Task: estimate the GGA-PBEsol result for Fe2SeS (P-6m2, no. 187) (on the lattice of Ti2SeS) (remark: without LO-TO splitting).
Answer: highest zone-center phonon 227 cm⁻¹

Task: estimate the GFN1-xTB (tight binding) result for rock-salt VN (Fm-3m) (remark: without LO-TO splitting).
Answer: highest zone-center phonon 351 cm⁻¹

Task: estimate the r²SCAN result for CsMgBr3 (P63/mmc) (on the lattice of CsCdBr3) (remark: without LO-TO splitting).
Answer: highest zone-center phonon 305 cm⁻¹

Task: estimate the MACE-MPA-0 (machine-learned potential) result for RbHgSe (Cmcm, no. 63) (remark: without LO-TO splitting).
Answer: highest zone-center phonon 121 cm⁻¹

Task: estimate the r²SCAN result for yttrium orthoaluminate (R-3c, no. 167) (remark: without LO-TO splitting).
Answer: highest zone-center phonon 780 cm⁻¹

Task: estimate the PBE+D3(BJ) result for LiLaBr4 (R-3m, no. 166) (remark: doubtful; without LO-TO splitting).
Answer: highest zone-center phonon 192 cm⁻¹

Q: What does GGA-PBEsol give for LiCaMg2 (P4/mmm, no. 123) (+1.2% biaxial strain in the (001) plane) (remark: without LO-TO splitting)?
A: The highest zone-center phonon is 324 cm⁻¹.

Q: What does SevenNet-0 (machine-learned potential) give for a 2D sheet of germanium telluride (+1% biaxial strain in its plane) (remark: without LO-TO splitting)?
A: The highest zone-center phonon is 145 cm⁻¹.

Q: What does MACE-MPA-0 (machine-learned potential) give for In2NiAg2Cu7 (Pmm2, no. 25) (remark: without LO-TO splitting)?
A: The highest zone-center phonon is 202 cm⁻¹.

Task: estimate the PET-MAD-S 1.6 (machine-learned potential) result for Zr2Nb3C2N3 (I4mm, no. 107) (remark: without LO-TO splitting).
Answer: highest zone-center phonon 604 cm⁻¹

Q: What does MACE-MPA-0 (machine-learned potential) give for Pb2SnNbO6 (P4/mmm) (remark: without LO-TO splitting)?
A: The highest zone-center phonon is 586 cm⁻¹.

Task: estimate the MACE-MPA-0 (machine-learned potential) result for HfSi2C3 (P3m1, no. 156) (remark: without LO-TO splitting).
Answer: highest zone-center phonon 765 cm⁻¹